Task: estimate the r²SCAN result for rubidium potassium silver carbide (Rb2KAg3C6) [#12].
Answer: bulk modulus B 30 GPa

Task: estimate the PBEsol result for Sc2AsO [R-3m].
Answer: bulk modulus B 123 GPa

Q: What does PBEsol give for ordered Mg0.5Zn0.5Sc [#225]?
A: The bulk modulus B is 65 GPa.

Q: What does SevenNet-0 (machine-learned potential) give for platinum bismuth selenide (PtBi2Se) [#166] (remark: doubtful: it relaxed to a cell whose proportions differ from the given one's by over 8%)?
A: The bulk modulus B is 59 GPa.

Q: What does r²SCAN give for palladium platinum telluride (PdPt3Te8) [#148] (remark: doubtful: differences from other cells or methods may come from unequal k-meshes, smearings or other settings)?
A: The bulk modulus B is 93 GPa.

Q: What does PET-OMat-S+D3(BJ) (machine-learned potential) give for cesium rubidium calcium hydride (CsRbCa2H6) [#225]?
A: The bulk modulus B is 25 GPa.

Task: estimate the BEEF-vdW result for Sc2IrAl [P4/mmm].
Answer: bulk modulus B 107 GPa

Q: What does PBEsol give for intermetallic Nb3WMo6 [#11]?
A: The bulk modulus B is 255 GPa.

Task: estimate the SevenNet-0 (machine-learned potential) result for intermetallic TiMoSn [#139].
Answer: bulk modulus B 120 GPa

Task: estimate the PBEsol result for intermetallic ScPdAuAg [#119].
Answer: bulk modulus B 145 GPa

Task: estimate the PBEsol result for intermetallic Mg2Hf2Pt3 [#166].
Answer: bulk modulus B 124 GPa

Q: What does PBEsol give for BaVAsO6 [#149]?
A: The bulk modulus B is 107 GPa.

Q: What does PET-OMat-S (machine-learned potential) give for MnPt2Al [P4/mmm] (remark: not the ground state)?
A: The bulk modulus B is 171 GPa.

Q: What does PBEsol give for intermetallic La2ZnGa2 [#12]?
A: The bulk modulus B is 59 GPa.

Q: What does PET-OMat-S (machine-learned potential) give for intermetallic V2ZnHg3Ga2 [#69]?
A: The bulk modulus B is 88 GPa.

Task: estimate the PBEsol result for Sc3Sb2Te [#12] (remark: doubtful: it relaxed to a cell whose proportions differ from the given one's by over 8%).
Answer: bulk modulus B 71 GPa

Task: estimate the PBEsol result for Y3Pt2Si3 [Cmcm].
Answer: bulk modulus B 122 GPa

Q: What does PET-OMAD-S (machine-learned potential) give for intermetallic Au2Ag3Cu2 [#65]?
A: The bulk modulus B is 135 GPa.

Task: estimate the PET-OMat-S (machine-learned potential) result for intermetallic Au6CuAl2 [#69].
Answer: bulk modulus B 122 GPa

Task: estimate the PET-OMat-S (machine-learned potential) result for LaPdGeP [#129].
Answer: bulk modulus B 80 GPa

Task: estimate the PBEsol result for platinum nickel silicide (Pt2Ni3Si2) [#12].
Answer: bulk modulus B 230 GPa

Task: estimate the PBEsol result for intermetallic Ti6Nb3Fe2Co [#65].
Answer: bulk modulus B 164 GPa

Task: estimate the PET-OMat-S (machine-learned potential) result for tantalum ruthenium cobalt silicide (Ta2RuCoSi2) [#166].
Answer: bulk modulus B 183 GPa

Task: estimate the MACE-MPA-0 (machine-learned potential) result for Co4CuPt3Ni6 [P1].
Answer: bulk modulus B 206 GPa

Q: What does MACE-MPA-0 (machine-learned potential) give for calcium scandium oxide (Ca2ScO3) [#71]?
A: The bulk modulus B is 104 GPa.

Q: What does PET-MAD-S 1.6 (machine-learned potential) give for CdHg4S2Se3 [#8]?
A: The bulk modulus B is 50 GPa.

Q: What does SevenNet-0 (machine-learned potential) give for intermetallic Ag4CuIn3 [#156]?
A: The bulk modulus B is 59 GPa.

Task: estimate the PET-OMat-S (machine-learned potential) result for intermetallic V2CuAu3 [#6].
Answer: bulk modulus B 118 GPa

Q: What does HSE06 give for intermetallic HfTiIr4Ga2 [#65]?
A: The bulk modulus B is 249 GPa.

Task: estimate the PBEsol result for intermetallic Ca5ZnIn4 [#123].
Answer: bulk modulus B 38 GPa

Q: What does EAM (force field) give for intermetallic MgPt5Pd2 [#139]?
A: The bulk modulus B is 235 GPa.

Task: estimate the PBEsol result for Al6AsSb5 [#5].
Answer: bulk modulus B 56 GPa